| crystal | symmetry | system | theory | result |
|---|---|---|---|---|
| tetragonal BiScO₃ | P4mm, no. 99 | under 16 GPa pressure | HSE06 | calculated band gap 2.3 eV |
| rhombohedral TiVCN | R3m, no. 160 | - | revTPSS | density of states within about 0.2 eV of the Fermi level 0.413 states/eV per atom; mean Fermi velocity 4.351 10⁵ m/s |